{"compound": "hexagonal Sc10Al3Sb3", "space_group": "P-62m", "method": "DFT-r2SCAN", "number of 3d electrons per scandium atom in filled states": 1.9, "normalized first moment of the occupied Sc 3d projected density of states about EF [eV]": -1.39, "number of 3p electrons per aluminum atom in filled states": 2.8, "normalized first moment of the occupied Al 3p projected density of states about EF [eV]": -1.61, "number of 5s electrons per antimony atom in filled states": 1.5, "normalized first moment of the occupied Sb 5s projected density of states about EF [eV]": -10.19}